Calculated properties

## CaPt2In2 in P21/m, #11
r²SCAN results
average volume per atom: 22 Å^3/atom

## Mg3IO6 in R-3, #148
r²SCAN results
average volume per atom: 12 Å^3/atom

## CsCuNiCl6 in C2, #5
r²SCAN+U+rVV10 results
average volume per atom: 28 Å^3/atom

## C11H18O3S2 in C2, #5
r²SCAN+rVV10 results
average volume per atom: 9 Å^3/atom

## YAgSeS in Cmm2, #35
r²SCAN results
average volume per atom: 23 Å^3/atom

## Tl3BiTe in P21/m, #11
r²SCAN+rVV10 results
average volume per atom: 34 Å^3/atom

## NaCeP2S6 in P-1
r²SCAN results
average volume per atom: 24 Å^3/atom

## NaNpCl6 in C2/m, #12
r²SCAN+rVV10 results
average volume per atom: 28 Å^3/atom

## NaTlIn2Br8 in R32, #155
r²SCAN+rVV10 results
average volume per atom: 34 Å^3/atom

## CaCuHg2F8 in P-1
r²SCAN+U results
average volume per atom: 14 Å^3/atom

## CaCd2In in Cmcm, #63
r²SCAN results
average volume per atom: 25 Å^3/atom

## ScGa2MoO6 in C2/c, #15
r²SCAN+U results
average volume per atom: 12 Å^3/atom

## Mg6Pd2Sn in Immm, #71
r²SCAN results
average volume per atom: 20 Å^3/atom

## NaLi2In6 in Immm, #71
r²SCAN results
average volume per atom: 24 Å^3/atom

## CuMn4O8 in C2/m, #12
r²SCAN+U results
average volume per atom: 12 Å^3/atom

## Ta2CSe2 in R-3m
r²SCAN+rVV10 results
average volume per atom: 17 Å^3/atom

## Ba4AgF10 in R-3m
r²SCAN results
average volume per atom: 18 Å^3/atom

## Ba2AgGa4Al3 in P-4m2, #115
r²SCAN results
average volume per atom: 23 Å^3/atom

## Li2MnNpO6 in P1, #1
r²SCAN+U results
average volume per atom: 11 Å^3/atom

## SrHgCd2F8 in Pmmm
r²SCAN results
average volume per atom: 14 Å^3/atom

## RhIrCu in P63mc, #186
r²SCAN results
average volume per atom: 13 Å^3/atom

## Cs2KLuCl6 in Fm-3m, #225
r²SCAN+rVV10 results
average volume per atom: 33 Å^3/atom

## NaFeAlH6 in P312, #149
r²SCAN results
average volume per atom: 9 Å^3/atom

## Ba2PbNpO6 in C2/m, #12
r²SCAN+U results
average volume per atom: 17 Å^3/atom